DFT results

At the r²SCAN+rVV10 level, Ba4In2Se2S5 (P4/mbm, No. 127) shows an electrons per atom (filled shells, Ba 5p) of 6.0, a band centre from the valence band top (filled shells, Ba 5p) of -12.11 eV, an electrons per atom (filled shells, In 5s) of 1.0, a band centre from the valence band top (filled shells, In 5s) of -6.14 eV, an electrons per atom (filled shells, In 5p) of 1.7 and an electrons per atom (filled shells, Se 4p) of 4.8.

At the r²SCAN+rVV10 level, C26H18Mn4N20O10 (P-1, No. 2) shows an electrons per atom (filled shells, Mn 3d) of 5.1, a band centre from the Fermi level (filled shells, Mn 3d) of -2.37 eV, an electrons per atom (filled shells, C 2p) of 2.4, a band centre from the Fermi level (filled shells, C 2p) of -6.44 eV, an electrons per atom (filled shells, O 2p) of 4.8 and a band centre from the Fermi level (filled shells, O 2p) of -5.16 eV.

At the r²SCAN+rVV10 level, La6BiP2Te3 (C2/m) shows an electrons per atom (filled shells, La 5d) of 2.1, an electrons per atom (filled shells, La 4f) of 0.2, a band centre from the Fermi level (filled shells, La 4f) of -2.18 eV, an electrons per atom (filled shells, Bi 6s) of 1.5, a band centre from the Fermi level (filled shells, Bi 6s) of -10.75 eV and an electrons per atom (filled shells, Bi 6p) of 3.6.

According to DFT (r2SCAN), RuSi2 (Cmce) has an electrons per atom (filled shells, Ru 4d) of 7.5, a band centre from the valence band top (filled shells, Ru 4d) of -3.45 eV, an electrons per atom (filled shells, Si 3p) of 2.6 and a band centre from the valence band top (filled shells, Si 3p) of -4.96 eV.

At the DFT (r2SCAN) level, Bi4Nb2O11 (P-1, No. 2) shows an electrons per atom (filled shells, O 2p) of 4.9 and a band centre from the valence band top (filled shells, O 2p) of -2.64 eV.

According to r²SCAN+rVV10, TlScGeCl6 (P312, No. 149) has an electrons per atom (filled shells, Ge 4p) of 1.5, an electrons per atom (filled shells, Cl 3p) of 5.4 and a band centre from the valence band top (filled shells, Cl 3p) of -2.57 eV.

According to DFT (r2SCAN), ordered Mg2In2.5Ga0.5 (P4/mmm, No. 123) has an electrons per atom (filled shells, Ga 4p) of 1.7 and a band centre from the Fermi level (filled shells, Ga 4p) of -4.02 eV.

According to DFT (r2SCAN), Pt3AuSn6 (R-3m, No. 166) has an electrons per atom (filled shells, Sn 5p) of 2.5 and a band centre from the Fermi level (filled shells, Sn 5p) of -3.91 eV.

At the DFT (r2SCAN) level, Mg16AuAl12 (Cm, No. 8) shows an electrons per atom (filled shells, Au 5d) of 9.7, a band centre from the Fermi level (filled shells, Au 5d) of -5.56 eV, an electrons per atom (filled shells, Al 3p) of 3.0 and a band centre from the Fermi level (filled shells, Al 3p) of -3.29 eV.

At the r²SCAN+rVV10 level, Rb4HgBr7 (C2/m) shows an electrons per atom (filled shells, Rb 4p) of 6.0, a band centre from the Fermi level (filled shells, Rb 4p) of -10.49 eV, an electrons per atom (filled shells, Hg 5d) of 9.9, a band centre from the Fermi level (filled shells, Hg 5d) of -7.23 eV, an electrons per atom (filled shells, Br 4p) of 5.6 and a band centre from the Fermi level (filled shells, Br 4p) of -2.38 eV.

According to DFT (r2SCAN), BaYPt2Zn2 (P-3m1, No. 164) has an electrons per atom (filled shells, Zn 3d) of 10 and a band centre from the Fermi level (filled shells, Zn 3d) of -7.41 eV.

According to r²SCAN+rVV10, C2H6N2S (P-1, No. 2) has an electrons per atom (filled shells, S 3p) of 4.5 and a band centre from the valence band top (filled shells, S 3p) of -1.21 eV.

At the r²SCAN+U level, AuV2O6 (P-1, No. 2) shows an electrons per atom (filled shells, Au 5d) of 9.0, a band centre from the valence band top (filled shells, Au 5d) of -3.69 eV, an electrons per atom (filled shells, V 3d) of 2.9, a band centre from the valence band top (filled shells, V 3d) of -4.71 eV, an electrons per atom (filled shells, O 2p) of 4.8 and a band centre from the valence band top (filled shells, O 2p) of -4.15 eV.

According to DFT (r2SCAN), Cu3Au12Zn (P4/mmm, No. 123) has an electrons per atom (filled shells, Cu 3d) of 9.8, a band centre from the Fermi level (filled shells, Cu 3d) of -2.27 eV, an electrons per atom (filled shells, Au 5d) of 9.8, a band centre from the Fermi level (filled shells, Au 5d) of -4.70 eV, an electrons per atom (filled shells, Zn 3d) of 10 and a band centre from the Fermi level (filled shells, Zn 3d) of -7.90 eV.

According to r²SCAN+rVV10, C6H9BBr3P (P21/c, No. 14) has an electrons per atom (filled shells, C 2p) of 3.2, an electrons per atom (filled shells, H 1s) of 0.7, a band centre from the valence band top (filled shells, H 1s) of -5.48 eV, an electrons per atom (filled shells, B 2p) of 2.3, an electrons per atom (filled shells, P 3p) of 2.7 and an electrons per atom (filled shells, Br 4p) of 5.3.

At the DFT (r2SCAN) level, Nb3W (Fm-3m, No. 225) shows an electrons per atom (filled shells, Nb 4d) of 4.2, a band centre from the Fermi level (filled shells, Nb 4d) of -1.81 eV, an electrons per atom (filled shells, W 5d) of 4.9 and a band centre from the Fermi level (filled shells, W 5d) of -1.88 eV.

At the DFT (r2SCAN) level, Tl2V8O21 (C2/m, No. 12) shows an electrons per atom (filled shells, O 2p) of 4.7 and a band centre from the valence band top (filled shells, O 2p) of -2.64 eV.

According to DFT (r2SCAN), La3WO6Cl3 (P63/m) has an electrons per atom (filled shells, La 5d) of 1.1, a band centre from the valence band top (filled shells, La 5d) of -2.45 eV, an electrons per atom (filled shells, La 4f) of 0.2, a band centre from the valence band top (filled shells, La 4f) of -1.41 eV, an electrons per atom (filled shells, W 5d) of 3.0 and a band centre from the valence band top (filled shells, W 5d) of -4.15 eV.

According to DFT (r2SCAN), Rh6AuIn5 (Cmmm, No. 65) has an electrons per atom (filled shells, In 5p) of 2.0 and a band centre from the Fermi level (filled shells, In 5p) of -4.04 eV.

At the DFT (r2SCAN) level, Y3Ga4Si2 (C2/m, No. 12) shows an electrons per atom (filled shells, Si 3p) of 2.9 and a band centre from the Fermi level (filled shells, Si 3p) of -3.75 eV.

According to r²SCAN+U, Sr2CrSnO6 (C2/m, No. 12) has an electrons per atom (filled shells, O 2p) of 5.1 and a band centre from the valence band top (filled shells, O 2p) of -2.64 eV.

At the DFT (r2SCAN) level, ScTi3Fe8 (R3m, No. 160) shows an electrons per atom (filled shells, Sc 3d) of 2.0, a band centre from the Fermi level (filled shells, Sc 3d) of -2.07 eV, an electrons per atom (filled shells, Ti 3d) of 2.9, a band centre from the Fermi level (filled shells, Ti 3d) of -2.01 eV, an electrons per atom (filled shells, Fe 3d) of 6.8 and a band centre from the Fermi level (filled shells, Fe 3d) of -2.62 eV.

According to DFT (r2SCAN), NbV2Co9 (P4/mmm) has an electrons per atom (filled shells, Nb 4d) of 4.4, a band centre from the Fermi level (filled shells, Nb 4d) of -3.48 eV, an electrons per atom (filled shells, V 3d) of 3.9, a band centre from the Fermi level (filled shells, V 3d) of -2.83 eV, an electrons per atom (filled shells, Co 3d) of 7.9 and a band centre from the Fermi level (filled shells, Co 3d) of -2.32 eV.

According to r²SCAN+rVV10, La7SnCl12 (R-3, No. 148) has an electrons per atom (filled shells, La 5d) of 1.7, a band centre from the Fermi level (filled shells, La 5d) of -3.58 eV, an electrons per atom (filled shells, La 4f) of 0.2, a band centre from the Fermi level (filled shells, La 4f) of -3.22 eV, an electrons per atom (filled shells, Sn 5s) of 1.3 and a band centre from the Fermi level (filled shells, Sn 5s) of -7.48 eV.